MnCo2In3 [P4/mmm] by HISS (remark: doubtful: it relaxed to a cell whose proportions differ from the given one's by over 8%) => calculated bandgap energy 0.00 eV
NbCo3Si2 [P4/mmm], on the lattice of NbCo3Al2 by r2SCAN => calculated bandgap energy 0.00 eV
C8H10ClN3O [P-1], under 1.5 GPa by HSE06+D3(BJ) => calculated bandgap energy 3.65 eV
CsPtO6I [P312] by HSE06 => calculated bandgap energy 3.51 eV
La2CrAlO6 [P4/mmm], with the lattice vectors of Ac2CrAlO6 by M05-2X => calculated bandgap energy 7.68 eV
cubic nickel(II) oxide, (001) biaxial strain, ε_∥ = +1.6%, ε_⊥ = 0 by HSEsol (remark: not the ground state) => calculated bandgap energy 2.82 eV; vs observed: unstrained NiO (Fm-3m): band gap = 3.6 eV
InSH [Pm] by DD-PBE0 => calculated bandgap energy 3.02 eV
TaWS4 [P-6m2] by LDA => calculated bandgap energy 0.00 eV